crystal & symmetry & lab value & functional & result \\
\hline
spinel MgV2O4 & Fd-3m & density 4.246 g/cm³ (spinel, X-ray density) & r2SCAN+rVV10 & density 4.32 g/cm³; energy above competing phases 0 meV/atom; cohesive energy 6.09 eV/atom \\
2H-niobium(IV) sulfide & P6$_3$/mmc & density 4.41 g/cm³ (hexagonal) & r2SCAN+D4 & density 4.40 g/cm³; states at Fermi level 0.50 per eV per atom \\